When CoPtCu [No. 156] is calculated with PBEsol, the ΔH_f is 0.04 eV atom⁻¹.
When Sb8Se5S7 [No. 6] is calculated with PET-OMAD-S+D3(BJ) (machine-learned potential), the bulk modulus B is 41 GPa.
We ran MACE-MPA-0 (machine-learned potential) on CsRb5O2Br2 [No. 139] and found that its ΔH_f is -1.37 eV atom⁻¹.
We ran PBEsol on Cd3F2Br3Cl [No. 42] and found that its ΔH_f is -1.26 eV atom⁻¹.
We ran PET-OMAD-S (machine-learned potential) on In4GaAlAs2P4 [No. 8] and found that its polycrystalline longitudinal sound velocity is 4.794 km s⁻¹, its polycrystalline transverse sound velocity is 2.602 km s⁻¹ and its Debye temperature Θ_D from the average sound velocity is 297.7 K.
When B20 PtGa is calculated with PBE, the atomic volume is 15.4 Å³ per atom.
We ran r2SCAN on the (11-20) surface plane of Ga5P3As2 [No. 160] (4.0 Å thick) and found that its electron affinity is 3.60 eV.
We ran PBE+D4 on a neutral Cl vacancy in Ca2AsCl [P3m1] (under +1.5% of biaxial strain in the (0001) plane (on the ordered crystal's own axes), 36-atom cell, from the pure elements) (remark: doubtful: it includes the strain energy of another functional's geometry) and found that its E_form is 4.87 eV.
When HfZrNb2N4 [No. 25] is calculated with PBEsol, the atomic volume is 11.0 Å³ per atom.
When CoNi2Si6 [Fmmm] is calculated with LAK, the density of electronic states g(E) within roughly 0.4 eV on either side of the Fermi level is 0.125 states/eV per atom.
When the (11-20) surface plane of chromium(III) telluride [No. 148] (13.5 Å thick) is calculated with PBEsol, the density of electronic states g(E) within roughly 0.2 eV on either side of the Fermi level is 0.451 states/eV per atom, the degree of spin polarisation around E_F is 89.65 % and the maximum local spin moment is 3.075 μ_B.
When Nb_Ta in TaMoS2Se2 [No. 187] (1/4 substitution) is calculated with r²SCAN+D3(BJ) (remark: doubtful: the cells may differ in a second way, such as a distortion that only some of them made, so their differences needn't come from the stated change), the energy of substitution is -0.09 eV.